{"formula": "interstitial N in a stack of amorphous HfO2 and amorphous SiO2 between TiN(001) electrodes with 1.7 more O per nm²", "case": "2.1 Å from the electrode's outer plane at interface 1 (with the amorphous HfO2), 8.6×10¹³ per cm²", "xc": "HSE06", "remark": "one site in one model; the defect moves or rebonds away from this site", "number of electrons transferred from the defect to the electrode (Bader)": -1.35, "atoms-in-molecules (AIM) net charge on the nitrogen atom [e]": -1.66}
{"formula": "5-atom Ni cluster on the bare GaN(10-10) surface", "case": "no reaction with the surface", "xc": "r²SCAN+rVV10", "remark": "this method missed its lab check; the program warned about an electronic state", "energy of the heaped or upright form less the flat-lying form [eV]": 0.49}
{"formula": "β-Si3N4", "sg": "P6_3/m", "case": "H interstitial (H_i), S = 1/2 center with charge 0 and symmetry close to C_3h", "xc": "HSE06", "remark": "this charge is never the stable one", "net unpaired spin on all hydrogen atoms combined [electrons]": 0.81, "net unpaired spin on all nitrogen atoms combined [electrons]": 0.19, "net unpaired spin on all silicon atoms combined [electrons]": 0.00}
{"formula": "the gas-phase silylation BCl3 + SiH2Cl2 → BCl2SiHCl2 + HCl", "xc": "transition-state theory with Eckart tunneling on CCSD(T)//ωB97X-D3(BJ)", "remark": "not checked against measurements", "log₁₀[k∞(100 °C)/(cm³ molec⁻¹ s⁻¹)]": -41.0, "log₁₀[k∞(200 °C)/(cm³ molec⁻¹ s⁻¹)]": -35.4, "log₁₀[k∞(300 °C)/(cm³ molec⁻¹ s⁻¹)]": -31.7, "log₁₀[k∞(400 °C)/(cm³ molec⁻¹ s⁻¹)]": -29.0}
{"formula": "Cu", "sg": "Fm-3m", "case": "interstitial H at the 1/2⟨110⟩ 60° dislocation, Burgers vector 1/2⟨110⟩, line along ⟨110⟩, glide plane (111), one defect per 7.6 Å of line", "xc": "PBEsol", "remark": "the same calculation in r2SCAN missed its lab check", "defect–dislocation interaction energy, with attraction counted as positive [eV]": 0.13}
{"formula": "amorphous Si44O66 cell representing SiOₓ at x = 1.5", "case": "reaction Si-O + H2O → Si-OH + H-O of one molecule with one Si-O bond, single typical site, bond length 1.63 Å, target Si coordination: 4 O, leaving O coordination: 2 Si, bond angle at O: 156°, evaluated for the reaction product", "xc": "r²SCAN+rVV10", "remark": "the glass is a bond-switching model", "partial charge of the attacked silicon from Bader analysis [e]": 3.26, "net Bader charge on the departing O [e]": -1.46, "q_Bader(O of the molecule) [e]": -1.46, "net atomic charge of the transferred H from Bader analysis [e]": 0.66}
{"formula": "reaction IrCp(CO)2(g) + 5 NH3(g) → Ir(s) + 5 HCN(g) + 2 CO(g) + 15/2 H2(g)", "xc": "ωB97M-V with measured sublimation enthalpies", "remark": "this method missed its lab check", "change in enthalpy on reaction, ΔH, at 298 K [eV]": 9.22}
{"formula": "an interstitial O2 molecule in amorphous In-Ga-Zn oxide (In:Ga:Zn = 1:1:2)", "case": "at a site beside a void where it rests at charge 0 as a triplet O2 molecule, with O bonded to no metal, and O bonded to Zn at 2.36 Å, Zn at 2.44 Å, Fermi level at the conduction band minimum, against O2 gas", "xc": "HSE06", "remark": "a learned potential made the glass; not checked against measurements, and a related check on crystals missed; without dispersion; one site in one model", "defect formation energy E^f[X^q] for q = 0 [eV]": 1.82, "defect formation energy E^f[X^q] for q = -1 [eV]": 1.18, "defect formation energy E^f[X^q] for q = -2 [eV]": 0.41}
{"formula": "SiOCH, modeled as methylated amorphous SiO2 with 2.8 Si-CH3 and 1.4 OH per nm²", "case": "reaction O-H* + Si2H6 → O-SiH2(SiH3)* + H2, surface cell area 1.45 nm²", "xc": "rev-vdW-DF2//r²SCAN+rVV10", "remark": "r2SCAN+rVV10 missed its lab check on barriers; one patch of a glass that a learned potential made; the slab may have a lower form", "activation energy Ea referenced to the adsorbed state [eV]": 1.60, "ETS relative to the separated reactants [eV]": 1.18}
{"formula": "gas-phase reaction AlFI2 → AlFI + I", "xc": "PBE0-D3(BJ)", "remark": "not checked against measurements", "enthalpy of reaction at 298 K [kJ/mol]": 319.8, "reaction entropy at 298 K and 1 bar [J/(mol K)]": 136}
{"formula": "TiCpCl adsorbed on Al-terminated Al3Ti(110)", "xc": "rev-vdW-DF2", "sum of net atomic Bader charges over the adsorbate [e]": -0.20, "work-function difference between the surface with and without the adsorbate, one adsorbate per 1.4 nm² [eV]": -0.32, "ω_max of the adsorbate (harmonic) [1/cm]": 3159}
{"formula": "CO2/Si0.5Ge0.5(100)-p(2×2), bare surface, buckled dimers", "case": "undissociated, 0.82 molecules/nm²", "xc": "ωB97M-V//r²SCAN+rVV10", "remark": "the same calculation in r2SCAN+rVV10 missed its lab check; one random arrangement of the alloy", "binding energy to the surface (negative if bound) [eV]": -0.84}